r2SCAN meta-GGA gives CaZr<sub>4</sub>Zn<sub>5</sub>(101) surface (No. 123) (9.9 Å thick) a work function Φ of 3.68 eV.
DFT (PBEsol) predicts that the (001) surface of ScTiNi (Pnma) (3.7 Å film) has a work function Φ of 3.06 eV.
HSE06 hybrid DFT predicts that TaPd<sub>6</sub>Cu<sub>5</sub>(010) surface (No. 65) (17.6 Å thick) has a work function Φ of 4.45 eV.
BEEF-vdW gives a (001)-cut slab of MoCoNi<sub>2</sub> (~8 Å slab cut parallel to the {0001} planes of the hexagonal parent structure) a work function Φ of 5.26 eV.